Crystal & Space group & Functional & Optical absorption per unit volume of a small spherical particle in water between 400 and 700 nm [μm²/μm³] & Optical absorption per unit volume of a small spherical particle in water between 700 and 1350 nm [μm²/μm³] \\
\hline
Heusler Pd2MnIn & - & r²SCAN & 29 & 5.4 \\
Sc4Pt3Cu & Pm & r²SCAN & 17 & 7.3 \\
SrRuZn3 & Pm-3m & r²SCAN & 23 & 17 \\
tetragonal Rh5CuIn4 & P4/mmm, No. 123 & r²SCAN & 19 & 5.9 \\
tetragonal La2ScZn3Ga4 & P-4m2, No. 115 & r²SCAN & 14 & 4.3 \\
La2Pd6AlB & R-3m & r²SCAN & 18 & 7.1 \\
Ca2AgIn & Fm-3m & r²SCAN & 31 & 8.4 \\
tetragonal Pd4Zn2InSn & P4/mmm, No. 123 & r²SCAN & 34 & 1.5 \\
tetragonal CaLaAu4Zn2 & P4/mmm, No. 123 & r²SCAN & 33 & 3.1 \\
rhombohedral LaPt3 & R-3m, No. 166 & r²SCAN & 13 & 4.2 \\
triclinic ZnGa7Al4 & P-1, No. 2 & r²SCAN & 1.7 & 0.55 \\
cubic TiNbMo2 & Fm-3m, No. 225 & r²SCAN & 12 & 4.0 \\
hexagonal CaPt2 & P6_3/mmc, No. 194 & r²SCAN & 17 & 4.4 \\
tetragonal Ca2AgGa7 & P-4m2, No. 115 & r²SCAN & 11 & 5.2 \\
orthorhombic CoSbTe & Pmn2_1, No. 31 & r²SCAN & 7.8 & 1.7 \\
tetragonal Mg2ZrAl & P4/mmm, No. 123 & r²SCAN & 17 & 5.5 \\
YPd2Ga & P63/mmc & r²SCAN & 28 & 4.5 \\
NbNi2Rh & Pmmn & r²SCAN & 7.3 & 2.7 \\
Sc5Ru4In & P4/mmm & r²SCAN & 14 & 8.9 \\
cubic Mg6Ni16As7 & Fm-3m, No. 225 & r²SCAN & 19 & 6.8 \\
IrPtZnGa & F-43m & r²SCAN & 20 & 6.7 \\
tetragonal ScZr2SnC & P4/mmm, No. 123 & r²SCAN & 12 & 5.2 \\
orthorhombic LaMgAg2 & Amm2, No. 38 & r²SCAN & 27 & 4.9 \\
monoclinic KSn2I6 & C2/m, No. 12 & r²SCAN+rVV10 & 7.8 & 13 \\
tetragonal SrIr4Si3 & P4/mmm, No. 123 & r²SCAN & 17 & 9.1 \\
Mg2Pd5InSi2 & P4/mbm & r²SCAN & 24 & 5.5 \\
cubic ZrNi2Zn & Fm-3m, No. 225 & r²SCAN & 15 & 9.0 \\
hexagonal BaCu2Zn3 & P6/mmm, No. 191 & r²SCAN & 23 & 3.6 \\
K2LuIrO6 & Fm-3m & r²SCAN & 37 & 7.9 \\
monoclinic YAg3In2 & C2/m, No. 12 & r²SCAN & 18 & 4.0 \\
orthorhombic ZrNiB4 & Cmmm, No. 65 & r²SCAN & 15 & 6.3 \\
tetragonal Ti4Nb3Sn & P4/mmm, No. 123 & r²SCAN & 14 & 3.9 \\